First-principles data

Crystal & Symmetry & System & Functional & Remark & Result \\
\hline
AlNiRh$_{2}$(110) surface & Fm$\bar{3}$m & 6.2 Å film & HSE06 & doubtful: it includes the strain energy of another functional's geometry & E$_{surf}$ 1.92 J/m^2 \\
Ca2MgCu3Sn4 & C222 & Ni substituting for Cu (8-fold site), 1 in 9 & PBEsol & - & unit cell dimension a 6.131 Å; lattice constant b 6.151 Å; c 11.42 Å; average distance from the dopant site to its 8 nearest neighbors 2.854 Å; ΔV$_{atom}$/V$_{atom}$ -0.527 % \\
K2CdSbH & P21/m & - & AM05 & doubtful & hole eff. mass (directional harmonic avg.) 0.406 m_0 \\
K$_{2}$S$_{3}$ (potassium trisulfide) & Cmc2$_{1}$ & (100) facet, 7.2 Å film & LDA & - & E$_{vac}$ − E$_{CBM}$ 2.83 eV \\
Zn2Cr3GaSe8 & R-3m & neutral Ga interstitial, 28-atom cell, from the pure elements & r2SCAN & not the ground state & formation enthalpy 2.07 eV \\
VPtGa & Cmcm & - & r2SCAN+rVV10 & - & near-Fermi-level density of states (DOS, window half-width ≈ 0.4 eV) 0.590 states/eV per atom; highest spin moment of any atom 1.922 μB \\
ordered CdS$_{0.2}$Te$_{0.8}$ & Cm & - & r2SCAN & - & calculated largest gap near E$_{F}$ 0.959 eV; calculated energy gap between occupied and unoccupied states 0.959 eV \\
AlAs$_{2}$Ga$_{5}$P$_{4}$ & Cm & - & PBEsol & without LO-TO splitting & highest optical phonon frequency at Γ 427 1/cm \\
TiCuAl & P-6m2 & neutral Ti vacancy, 36-atom cell, from the pure elements & SOGGA11 & doubtful: it includes the strain energy of another functional's geometry & formation enthalpy 2.03 eV \\
CuHfIr$_{2}$Zr$_{2}$ & C2/m & - & SevenNet-0 (machine-learned potential) & doubtful: it relaxed to a cell whose proportions differ from the given one's by over 8% & Debye temperature Θ$_{D}$ from the average sound velocity 174.8 K \\
CScSeY & P6$_{3}$mc & - & r2SCAN & - & V/N 18.3 Å³/atom \\
S$_{8}$Sn$_{2}$TaZr & P2/m & Sb$_{Sn}$ center (site 2 of 2), 1 in 4 & r2SCAN+D3(BJ) & - & substitution energy 1.25 eV \\
La$_{3}$Ru$_{2}$Zn$_{9}$ & C2/m & Y$_{La}$ center (17-fold site), 1 in 6 & PET-OMat-S (machine-learned potential) & - & substitution energy -0.12 eV \\
F$_{6}$MnRb$_{2}$V & Fm$\bar{3}$m & neutral v$_{Rb}$ center, 30-atom cell & MN15-L & doubtful & total spin moment m$_{s}$ of the cell 9.064 μB; highest spin moment of any atom 2.522 μB \\
Mo$_{6}$NbTa$_{5}$ & Immm & neutral B$_{i}$ center, 24-atom cell, from the pure elements & r2SCAN & - & formation enthalpy 1.22 eV \\
Ge$_{3}$Rh$_{5}$ & - & (100)-oriented slab, about 14 Å thick, with Pt for the outermost Rh & HSE06 & - & work function Φ 4.79 eV \\
ordered TiIn$_{0.5}$Ga$_{0.5}$ & P4/mmm & - & r2SCAN & - & ΔH$_{f}$ -0.40 eV per atom \\
Sc3Pd12Sb & P4/mmm & neutral Pd vacancy (site 2 of 5), 32-atom cell & PBEsol & - & near-Fermi-level density of states (DOS, window half-width ≈ 0.4 eV) 0.504 states/eV per atom \\
AlCu$_{2}$ & - & (10$\bar{1}$0)-oriented slab, about 11 Å thick ({211} on the underlying cubic axes) & TASK & - & work function Φ 4.31 eV \\
L12 Ni$_{3}$Sn & - & Ir$_{Ni}$ center, 4.17% Ir & PBEsol & - & near-Fermi-level density of states (DOS, window half-width ≈ 0.4 eV) 0.885 states/eV per atom \\
CuK$_{2}$O$_{2}$ & - & (110)-oriented slab, about 11 Å thick (on the ordered crystal's own axes) & SCAN+rVV10 & - & valence band maximum below the vacuum level 3.75 eV \\
Ga$_{4}$Pd$_{3}$Pt & R3 & - & HSE12s & - & near-Fermi-level density of states (DOS, window half-width ≈ 0.4 eV) 0.218 states/eV per atom \\
AuSr$_{4}$Zn$_{3}$ & Pmm2 & Ni$_{Au}$ center, 1 in 4 & r2SCAN & - & near-Fermi-level density of states (DOS, window half-width ≈ 0.4 eV) 0.733 states/eV per atom \\
LaO$_{8}$Ta$_{2}$Y & C2 & - & vdW-DF-cx & - & ΔH$_{f}$ -3.49 eV per atom \\